DFT results

[r2SCAN] amorphous In-Ga oxide (In:Ga = 1:1), Ga atom (neighbours O at 1.89, 1.90, 1.92 and 2.05 Å; H at 1.71 Å; nearest metal Ga at 3.09 Å; 1.71 Å from the defect) at interstitial H (charge -1; as H on metal; nearest metals Ga at 1.7 Å, In at 2.0 Å, Ga at 3.3 Å, In at 3.3 Å and In at 3.4 Å) (remark: such values missed their lab check; a learned potential made the glass; usually not the lowest form at this charge): C_Q (e²qQ/h) of ⁷¹Ga = 17.8 MHz, EFG asymmetry parameter η = 0.62
[r2SCAN] amorphous InGaZnO4 (cooled at 3 K/ps), Ga atom (with a share of the trapped electrons; neighbours O at 1.93, 2.03, 2.03 and 2.07 Å; nearest metal Ga at 2.60 Å; 1.21 Å from the defect) at an O vacancy holding one H (charge -1; as H on metal; the missing O was bonded to 1 In, 1 Ga and 2 Zn; nearest metals Ga at 1.2 Å, Ga at 1.7 Å, Ga at 2.8 Å, Zn at 3.0 Å and In at 3.3 Å) (remark: such values missed their lab check; a learned potential made the glass; it may ionize in a larger cell; metals trap two of the electrons, and in HSE06 such forms are almost never as stable as charge +1; the sign means little, as η is near 1): C_Q (e²qQ/h) of ⁷¹Ga = -12.4 MHz, EFG asymmetry parameter η = 0.93
[LAK on r2SCAN geometries] amorphous In-Ga-Zn oxide (In:Ga:Zn = 1:4:1), Ga atom (with a share of the trapped electrons; neighbours O at 1.85, 1.85 and 1.97 Å; nearest metal Ga at 2.51 Å; 1.62 Å from the defect) at an O vacancy (charge 0; the missing O was bonded to 3 Ga; nearest metals Ga at 1.4 Å, Ga at 1.6 Å, Ga at 2.1 Å, Ga at 2.8 Å and Ga at 3.4 Å) (remark: such values missed their lab check; a learned potential made the glass): C_Q (e²qQ/h) of ⁷¹Ga = 26.5 MHz, EFG asymmetry parameter η = 0.74
[r2SCAN] amorphous In-Ga-Zn oxide (In:Ga:Zn = 1:3:2), Ga atom (bonded to 4 O at 1.81 to 1.94 Å), defect-free, quenched sample 3 (remark: such values missed their lab check; a learned potential made the glass): C_Q (e²qQ/h) of ⁷¹Ga = -17.7 MHz, EFG asymmetry parameter η = 0.49
[LAK on r2SCAN geometries] Ga-Zn-O in the amorphous phase (Ga:Zn at. ratio 1:1), Ga atom (bonded to 4 O at 1.82 to 1.91 Å), defect-free quenched configuration #2 (remark: such values missed their lab check; a learned potential made the glass): C_Q (e²qQ/h) of ⁷¹Ga = -16.8 MHz
[r2SCAN] amorphous multicomponent oxide with In, Ga and Zn cations in a mole ratio of 1:3:6, Ga atom (bonded to 4 O; 2.73 Å from the defect) at an O vacancy (charge +2; the missing O was bonded to 2 Ga and 1 Zn; nearest metals Ga at 1.8 Å, Zn at 2.0 Å, Ga at 2.7 Å, Zn at 3.0 Å and Zn at 3.5 Å) (remark: such values missed their lab check; a learned potential made the glass; includes a lasting rearrangement of the glass): C_Q (e²qQ/h) of ⁷¹Ga = 21.4 MHz, EFG asymmetry parameter η = 0.31
[HSE06 on r2SCAN geometries] non-crystalline Ga2O3, Ga atom (bonded to 5 O; 3.81 Å from the defect) at an O vacancy holding two H (charge +2; as one H on metal and a hydroxyl; the missing O was bonded to 3 Ga; nearest metals Ga at 1.8 Å, Ga at 1.9 Å, Ga at 2.4 Å, Ga at 3.1 Å and Ga at 3.5 Å) (remark: such values missed their lab check; a learned potential made the glass): C_Q (e²qQ/h) of ⁷¹Ga = 15.7 MHz
[r2SCAN] Ga-Zn-O in the amorphous phase (Ga:Zn at. ratio 1:5), Ga atom (bonded to 4 O; 3.97 Å from the defect) at an O vacancy holding one H (charge -1; as H on metal; the missing O was bonded to 4 Zn; nearest metals Zn at 1.8 Å, Zn at 1.8 Å, Zn at 2.2 Å, Zn at 2.7 Å and Zn at 3.3 Å) (remark: such values missed their lab check; a learned potential made the glass; metals trap two of the electrons, and in HSE06 such forms are almost never as stable as charge +1): C_Q (e²qQ/h) of ⁷¹Ga = -16.8 MHz, EFG asymmetry parameter η = 0.12
[r2SCAN] amorphous multicomponent oxide with In, Ga and Zn cations in a mole ratio of 2:1:1, Ga atom (bonded to 4 O; 3.85 Å from the defect) at interstitial H (charge +1; as a hydroxyl; nearest metals Ga at 2.5 Å, In at 2.7 Å, In at 3.0 Å, In at 3.3 Å and Zn at 3.5 Å) (remark: such values missed their lab check; a learned potential made the glass): C_Q (e²qQ/h) of ⁷¹Ga = 20.2 MHz, EFG asymmetry parameter η = 0.25
[LAK on r2SCAN geometries] amorphous In-Ga-Zn oxide (In:Ga:Zn = 2:2:1), Ga atom (bonded to 4 O; 3.49 Å from the defect) at interstitial H (charge +1; as a hydroxyl; nearest metals Ga at 2.3 Å, Ga at 2.5 Å, Ga at 2.6 Å, In at 2.7 Å and In at 3.5 Å) (remark: such values missed their lab check; a learned potential made the glass; includes a lasting rearrangement of the glass): C_Q (e²qQ/h) of ⁷¹Ga = 19.4 MHz
[LAK on r2SCAN geometries] amorphous multicomponent oxide with In, Ga and Zn cations in a mole ratio of 1:1:4, Ga atom (bonded to 4 O; 3.73 Å from the defect) at an O vacancy (charge +2; the missing O was bonded to 1 In, 1 Ga and 2 Zn; nearest metals Ga at 2.0 Å, Zn at 2.1 Å, Zn at 2.6 Å, In at 2.7 Å and Zn at 3.2 Å) (remark: such values missed their lab check; a learned potential made the glass; includes a lasting rearrangement of the glass): C_Q (e²qQ/h) of ⁷¹Ga = 9.3 MHz
[r2SCAN with semicore states] amorphous multicomponent oxide with In, Ga and Zn cations in a mole ratio of 2:1:2, Ga atom (bonded to 4 O at 1.82 to 1.87 Å), defect-free quenched configuration #1 (remark: such values missed their lab check; a learned potential made the glass): C_Q (e²qQ/h) of ⁷¹Ga = 11.9 MHz
[LAK on r2SCAN geometries] Ga-Zn-O in the amorphous phase (Ga:Zn at. ratio 5:1), Ga atom (bonded to 5 O; 3.37 Å from the defect) at interstitial H (charge -1; as a hydroxyl; nearest metals Ga at 2.4 Å, Ga at 2.4 Å, Zn at 2.9 Å, Ga at 2.9 Å and Ga at 3.3 Å) (remark: such values missed their lab check; a learned potential made the glass; metals trap two of the electrons, and in HSE06 such forms are almost never as stable as charge +1; the sign means little, as η is near 1): C_Q (e²qQ/h) of ⁷¹Ga = 21.8 MHz
[LAK on r2SCAN geometries] amorphous In-Ga-Zn oxide (In:Ga:Zn = 2:3:1), Ga atom (bonded to 4 O at 1.83 to 1.96 Å), defect-free, quenched sample 2 (remark: such values missed their lab check; a learned potential made the glass): C_Q (e²qQ/h) of ⁷¹Ga = 28.4 MHz
[HSE06 on r2SCAN geometries] amorphous multicomponent oxide with In, Ga and Zn cations in a mole ratio of 3:2:1, Ga atom (bonded to 5 O; to 4 O without the defect; 2.41 Å from the defect) at interstitial H (charge -1; as a hydroxyl; nearest metals Ga at 2.4 Å, In at 2.8 Å, In at 2.9 Å, In at 3.1 Å and Ga at 3.1 Å) (remark: such values missed their lab check; a learned potential made the glass; metals trap two of the electrons, and in HSE06 such forms are almost never as stable as charge +1; includes a lasting rearrangement of the glass): C_Q (e²qQ/h) of ⁷¹Ga = -10.6 MHz
[HSE06 on r2SCAN geometries] Ga-Zn-O in the amorphous phase (Ga:Zn at. ratio 1:2), Ga atom (bonded to 4 O at 1.81 to 1.89 Å) (the lower in coupling of 2 such), defect-free quenched configuration #1 (remark: such values missed their lab check; a learned potential made the glass; the sign means little, as η is near 1): C_Q (e²qQ/h) of ⁷¹Ga = 10.4 MHz